Simulation summary

r²SCAN+rVV10 predicts that CsZnScS3 (Cmcm) has a density of 3.82 g/cm³, an energy above competing phases of -18 meV/atom and a cohesive energy of 4.35 eV/atom. r2SCAN gives CaPtTeO6 (P312) a density of 6.47 g/cm³, an energy above competing phases of -53 meV/atom and a cohesive energy of 4.58 eV/atom. r²SCAN+rVV10 predicts that CaCdF4 (I41/amd) has a density of 4.84 g/cm³, an energy above competing phases of 3 meV/atom and a cohesive energy of 4.59 eV/atom. r2SCAN gives NdCu4Be (P-6m2) a density of 7.73 g/cm³, an energy above competing phases of 46 meV/atom and a states at Fermi level of 0.62 per eV per atom.